First-principles data

| Compound | Symmetry | Theory | Result | lab value |
|---|---|---|---|---|
| RhAcN | P4/mmm, tetragonal | r2SCAN meta-GGA | theoretical density 9.74 g cm⁻³; E_hull (compound itself excluded from the hull) 14 meV atom⁻¹; cohesive energy of the solid 5.49 eV/atom; N(E_F) 0.41 per eV per atom | - |
| hexagonal Ni3N | - | r2SCAN meta-GGA | theoretical density 8.22 g cm⁻³; E_hull (compound itself excluded from the hull) 31 meV atom⁻¹; cohesive energy of the solid 4.66 eV/atom; N(E_F) 0.53 per eV per atom | Ni3N (hexagonal, P6322): density = 7.66 g/cm³ |
| Pb3Te4 | R-3m, rhombohedral | r²SCAN+rVV10 | theoretical density 7.93 g cm⁻³; cohesive energy of the solid 3.03 eV/atom; N(E_F) 0.792 per eV per atom | - |
| ScCaNaBr6 | Cc, monoclinic | r²SCAN+rVV10 | theoretical density 3.58 g cm⁻³; cohesive energy of the solid 3.83 eV/atom | - |
| ZnYAsO | P4/nmm, tetragonal | r²SCAN+rVV10 | theoretical density 6.00 g cm⁻³; E_hull (compound itself excluded from the hull) -39 meV atom⁻¹; cohesive energy of the solid 5.05 eV/atom | - |
| PtCs | P63/mmc, hexagonal | DFT (PBE) | theoretical density 7.16 g cm⁻³; E_hull (compound itself excluded from the hull) -3 meV atom⁻¹; cohesive energy of the solid 3.16 eV/atom; N(E_F) 0.54 per eV per atom | - |
| Cu2RbSi | P63/mmc, hexagonal | r2SCAN meta-GGA | theoretical density 4.36 g cm⁻³; E_hull (compound itself excluded from the hull) 24 meV atom⁻¹; cohesive energy of the solid 3.36 eV/atom; N(E_F) 0.46 per eV per atom | - |
| TlNi2Tb5 | I4/mcm, tetragonal | r2SCAN meta-GGA | theoretical density 9.42 g cm⁻³; E_hull (compound itself excluded from the hull) 27 meV atom⁻¹; N(E_F) 0.96 per eV per atom | - |
| Li2SiF6 | P42/mnm, tetragonal | r2SCAN meta-GGA | theoretical density 3.04 g cm⁻³; E_hull (compound itself excluded from the hull) -76 meV atom⁻¹; cohesive energy of the solid 4.84 eV/atom | Li2SiF6 (hexagonal, P321): density = 2.8 g/cm³ |
| Ca2SbBr | Fm-3m | DFT (PBEsol) | theoretical density 4.28 g cm⁻³ | - |
| antiperovskite SnYb3O | Pm-3m, cubic | r²SCAN+rVV10 | theoretical density 10.26 g cm⁻³; E_hull (compound itself excluded from the hull) -70 meV atom⁻¹; cohesive energy of the solid 4.44 eV/atom; N(E_F) 0.44 per eV per atom | - |
| Li4OI2 | I4/mmm, tetragonal | r²SCAN+D4 | theoretical density 3.80 g cm⁻³; E_hull (compound itself excluded from the hull) 29 meV atom⁻¹ | - |
| K3MoO5H | Cc, monoclinic | r2SCAN meta-GGA | theoretical density 2.93 g cm⁻³; E_hull (compound itself excluded from the hull) 18 meV atom⁻¹; cohesive energy of the solid 4.48 eV/atom | - |
| A15 Mo3Si | - | r2SCAN meta-GGA | theoretical density 9.00 g cm⁻³; E_hull (compound itself excluded from the hull) -63 meV atom⁻¹; cohesive energy of the solid 5.72 eV/atom; N(E_F) 0.44 per eV per atom | density = 8.97 g/cm³ (A15, from lattice constants, X-ray) |
| Sn2Ga3Rh4 | R-3m, rhombohedral | DFT (PBEsol) | theoretical density 9.98 g cm⁻³; N(E_F) 0.16 per eV per atom | - |
| AlSc5CsTe2 | P4/mmm, tetragonal | DFT (PBE) | theoretical density 4.03 g cm⁻³; E_hull (compound itself excluded from the hull) 62 meV atom⁻¹; cohesive energy of the solid 3.93 eV/atom; N(E_F) 1.01 per eV per atom | - |